First-principles data

| compound | space group | system | functional | remark | result |
|---|---|---|---|---|---|
| Hf2CSi | P63/mmc, no. 194 | - | PET-OMat-S (machine-learned potential) | - | formation energy -0.82 eV per atom |
| Rh5AgIn4 | P4/mmm, no. 123 | (101) surface plane, 12.5 Å film | optB88-vdW | - | density of states within about 0.2 eV of the Fermi level 0.579 states/eV per atom |
| orthorhombic BeSiN2 | Pna21 | Bi substituting for Be, 1 in 8 | r2SCAN | - | net spin moment of the cell 1 μB; largest spin moment on one atom 0.126 μB |
| CaCoMnGe2 | I-4m2, no. 119 | Si dopant on a Ge site, 1 in 10 | r2SCAN | doubtful | density of states within about 0.4 eV of the Fermi level 0.407 states/eV per atom; spin polarisation near the Fermi level 10.38 %; net spin moment of the cell 11.69 μB; largest spin moment on one atom 3.488 μB |
| Ni2Cu7 | P-62m | neutral Cu vacancy (11-fold site), 27-atom cell | r2SCAN | - | density of states within about 0.4 eV of the Fermi level 0.659 states/eV per atom |
| Mg3Y2Au4 | P-3m1, no. 164 | - | r2SCAN | - | lattice constant a 4.692 Å; lattice constant c 9.936 Å; density 9.104 g/cm³; mean distance to the nearest neighbour 2.830 Å; shortest distance between two atoms 2.771 Å |
| Ca2AlGeAs | P21/m, no. 11 | - | PBEsol | - | shear modulus (Hill average) 25.33 GPa; Young's modulus (Hill average) 65.05 GPa; Poisson's ratio (Hill average) 0.284; longitudinal speed of sound in a polycrystal 4.884 km/s; transverse speed of sound in a polycrystal 2.682 km/s; elastic Debye temperature 308.5 K |
| HSbS2 | P-1, no. 2 | neutral vacant S site (next to 1 H), 32-atom cell, from the pure elements | LDA | doubtful: it includes the strain energy of another functional's geometry | formation energy 1.47 eV |
| 3R-LaCuO2 | - | Ga dopant on a Cu site, 1 in 8 | B3LYP | - | theoretical widest gap near the Fermi level 2.551 eV; theoretical gap between filled and empty levels 2.551 eV |
| YMn2Si2 | I4/mmm | (100) surface, 5.8 Å film | HSE12 | - | magnetic moment 1.41 μB per atom |
| GaAl2AsSb2 | P3m1 | Sn substituting for Al (site 1 of 4), 1 in 16 | r2SCAN | - | substitution energy 1.22 eV |
| Sr2VPO7 | Cm, no. 8 | La dopant on a Sr site, 1 in 6 | optB88-vdW | - | net spin moment of the cell 1 μB; largest spin moment on one atom 0.474 μB |
| BaSr2Zn3O6 | C2, no. 5 | - | HSE06 | - | elastic Debye temperature 344.4 K |
| FePt3Ni4 | Immm, no. 71 | (010) surface plane, 5.6 Å film | LDA | - | work function 5.21 eV |
| Fe7InN2 | Fm-3m, no. 225 | Ga dopant on an In site, 1 in 4 | r2SCAN | - | lattice constant a 7.664 Å; mean distance from the doped site to its 12 nearest neighbours 2.665 Å; change in volume per atom -1.024 % |
| calcite-type ferric borate | R-3c, no. 167 | Co dopant on a Fe site, 1 in 8 | PBEsol+DMFT | - | largest lasting moment of a d shell in the paramagnet 4.675 μB; largest instantaneous moment of a d shell 4.708 μB |
| Rh2Pt | Pnma | (100) surface, 10.8 Å film | HSE12s | - | work function 4.67 eV |
| Tl4InBr5 | I4/m, no. 87 | (110) surface plane, 14.6 Å film | SCAN+rVV10 | doubtful: it includes the strain energy of another functional's geometry | surface energy 0.18 J/m² |
| ScRu6P4 | P-6m2, no. 187 | neutral H interstitial, 33-atom cell | r2SCAN | - | density of states within about 0.4 eV of the Fermi level 0.392 states/eV per atom |
| Mg2CdZn5O8 | Pm | - | HSE06 | - | theoretical band gap 2.39 eV |
| Pt5GaBi | P4/mmm, no. 123 | Pb dopant on a Bi site, 1 in 4 | LDA | doubtful: it includes the strain energy of another functional's geometry | substitution energy -0.11 eV |
| MgAl2Se2Te2 | C2, no. 5 | - | LDA | doubtful | hole mass (harmonic mean over directions) 0.356 m_e |
| scheelite-type LiBiF4 | - | - | SCAN+rVV10 | - | theoretical band gap 5.21 eV |
| BaAg2Bi2 | P4/nmm, no. 129 | - | SevenNet-0 (machine-learned potential) | - | formation energy -0.43 eV per atom |